Simulation summary

HSE06 hybrid DFT predicts that Pb5Si4C3 (space group Pm) (pressure: 0.5 GPa) has a mean density of states in a window of roughly ±0.4 eV centred on E_F of 0.199 states/eV per atom.
rev-vdW-DF2 gives ZrSnTe10 (space group Amm2) (pressure: 4 GPa) (remark: doubtful: it relaxed to a cell whose proportions differ from the given one's by over 8%) a mean density of states in a window of roughly ±0.4 eV centred on E_F of 0.475 states/eV per atom.
r²SCAN+D3(BJ) predicts that VSn3S8 (space group P3m1) has a mean density of states in a window of roughly ±0.4 eV centred on E_F of 0.231 states/eV per atom, an electron spin polarization in an energy window around E_F of 86.63 % and a maximum spin magnetic moment on a single atom of 1.399 μB.
TM predicts that MgCuO2 (space group Cmme) has a mean density of states in a window of roughly ±0.4 eV centred on E_F of 0.280 states/eV per atom.
DFT (PBEsol) gives In2Al4N5As (space group P3m1) (cell parameters taken from Ga2Al4N5As) a mean density of states in a window of roughly ±0.4 eV centred on E_F of 0.136 states/eV per atom.
r2SCAN meta-GGA gives URuB4 (space group Cmmm) (+3% [001] uniaxial strain) a mean density of states in a window of roughly ±0.4 eV centred on E_F of 0.871 states/eV per atom, a strain energy E_s of 9.989 meV/atom and a uniaxial stress (+ tensile, − compressive) of 10.40 GPa.
HSE06 hybrid DFT predicts that CrAu3 (space group Pm-3m) (parallel magnetic moments) has a mean density of states in a window of roughly ±0.4 eV centred on E_F of 0.224 states/eV per atom, an electron spin polarization in an energy window around E_F of -16.23 % and a maximum spin magnetic moment on a single atom of 4.002 μB.
vdW-DF predicts that ordered Hf0.25Zr0.25Ti0.5Se0.5Te1.5 (space group Pm) has a mean density of states in a window of roughly ±0.4 eV centred on E_F of 0.428 states/eV per atom.
HISS predicts that YZrTiNi9 (space group R3m) ((0001)-plane biaxial strain: +2%, cell clamped out of plane) has a mean density of states in a window of roughly ±0.4 eV centred on E_F of 0.596 states/eV per atom.
r2SCAN meta-GGA predicts that ordered Hf0.5Ti0.5ZrO (space group P1) (pressure: 3 GPa) has a mean density of states in a window of roughly ±0.4 eV centred on E_F of 0.319 states/eV per atom.
HSE06 hybrid DFT predicts that V10CuAu (space group C2/m) (under +1.5% shear between [010] and [100]) has a mean density of states in a window of roughly ±0.4 eV centred on E_F of 0.662 states/eV per atom, a strain energy E_s of 0.602 meV/atom and a σ_shear of 0.987 GPa.
DFT (PBEsol) predicts that Co9AgCu2 (space group P-1) ((001) plane strained biaxially by -1%) has a mean density of states in a window of roughly ±0.4 eV centred on E_F of 1.181 states/eV per atom, an electron spin polarization in an energy window around E_F of -72.03 %, a maximum spin magnetic moment on a single atom of 1.715 μB, a strain energy E_s of 1.932 meV/atom and a mean in-plane stress (negative in compression) of -2.876 GPa.
r2SCAN meta-GGA gives Hf2Zr7C6 (space group P1) a mean density of states in a window of roughly ±0.4 eV centred on E_F of 0.483 states/eV per atom.
HSE06 hybrid DFT predicts that Co9InSn2 (space group P-3m1) has a mean density of states in a window of roughly ±0.4 eV centred on E_F of 0.305 states/eV per atom, an electron spin polarization in an energy window around E_F of -28.32 % and a maximum spin magnetic moment on a single atom of 2.132 μB.
r²SCAN+rVV10 gives Mn3Ir13 (space group Amm2) (remark: not the ground state) a mean density of states in a window of roughly ±0.4 eV centred on E_F of 0.872 states/eV per atom, an electron spin polarization in an energy window around E_F of 13.99 % and a maximum spin magnetic moment on a single atom of 3.595 μB.
DFT (PBEsol) predicts that PdAgCuO4 (space group Imma) ((001) plane strained biaxially by -0.5%) has a mean density of states in a window of roughly ±0.4 eV centred on E_F of 0.468 states/eV per atom, a strain energy E_s of 0.290 meV/atom and a mean in-plane stress (negative in compression) of -0.646 GPa.
HSE06 hybrid DFT gives CrRh2Ni9 (space group P4/mmm) a mean density of states in a window of roughly ±0.4 eV centred on E_F of 0.378 states/eV per atom, an electron spin polarization in an energy window around E_F of -31.84 % and a maximum spin magnetic moment on a single atom of 3.022 μB.
r2SCAN meta-GGA gives PtNi3Si4 (space group Cmc21) a mean density of states in a window of roughly ±0.4 eV centred on E_F of 0.274 states/eV per atom.
DFT (PBEsol) gives ordered La2GeS0.5Se0.5 (space group Cmmm) a mean density of states in a window of roughly ±0.4 eV centred on E_F of 0.371 states/eV per atom and a relative energy E_rel (reference: P2/m ordering) of -41.91 meV/atom.
DFT-LDA predicts that Zn2SnAs3 (space group Cc) has a mean density of states in a window of roughly ±0.4 eV centred on E_F of 0.391 states/eV per atom.
r2SCAN meta-GGA gives ordered MnAu5Al0.5In0.5 (space group I4/mmm) (spin polarisation off) a mean density of states in a window of roughly ±0.4 eV centred on E_F of 1.147 states/eV per atom and a ΔE vs. FM start of 3495 meV per Mn atom.
DFT (PBEsol) gives Mn3Pt5 (space group P2/m) a mean density of states in a window of roughly ±0.4 eV centred on E_F of 0.683 states/eV per atom, an arithmetic mean of the Voigt and Reuss shear moduli of 102.8 GPa, a Young's modulus E in the Hill approximation of 266.1 GPa, a maximum spin magnetic moment on a single atom of 3.611 μB, a VRH Poisson's ratio of 0.294 and a longitudinal wave speed c_L in a polycrystal of 4.602 km/s.
r2SCAN meta-GGA predicts that CdSn2S3 (space group Cmcm) has a mean density of states in a window of roughly ±0.4 eV centred on E_F of 0.065 states/eV per atom.
r²SCAN+D3(BJ) gives ordered VS1.5Te0.25Se0.25 (space group P1) a mean density of states in a window of roughly ±0.4 eV centred on E_F of 0.286 states/eV per atom, an electron spin polarization in an energy window around E_F of -43.41 % and a maximum spin magnetic moment on a single atom of 1.097 μB.
HISS gives Cu2Sn3Pb (space group Pn-3m) (remark: doubtful) a mean density of states in a window of roughly ±0.4 eV centred on E_F of 0.469 states/eV per atom.
vdW-DF-cx predicts that Ta12Os3Ru (space group I4/mmm) has a mean density of states in a window of roughly ±0.4 eV centred on E_F of 0.525 states/eV per atom.
DFT (PBEsol) predicts that Zr2PdAuGa2 (space group P3m1) (P3m1-ordered, unlike-pair fraction 25%) has a mean density of states in a window of roughly ±0.4 eV centred on E_F of 0.544 states/eV per atom and an energy measured from that of the P-3m1 ordering with an unlike-pair fraction of 25% of -1.155 meV/atom.
DFT-LDA gives Li2TaO3 (space group C2/c) a mean density of states in a window of roughly ±0.4 eV centred on E_F of 0.309 states/eV per atom.
LDA+U+SOC predicts that Cr2O (space group Pbcn) has a mean density of states in a window of roughly ±0.4 eV centred on E_F of 0.962 states/eV per atom.
DFT (PBEsol) predicts that LiGe2P3 (space group Cm) (remark: doubtful: it relaxed to a cell whose proportions differ from the given one's by over 8%) has a mean density of states in a window of roughly ±0.4 eV centred on E_F of 0.186 states/eV per atom and a relative energy E_rel (reference: Imm2 ordering) of 66.16 meV/atom.
DFT-LDA gives TiPdGe (space group Pnma) a mean density of states in a window of roughly ±0.4 eV centred on E_F of 0.495 states/eV per atom.
MS2 gives La2CoGa8 (space group P4/mmm) (+2% uniaxial strain along [100]) a mean density of states in a window of roughly ±0.4 eV centred on E_F of 0.409 states/eV per atom.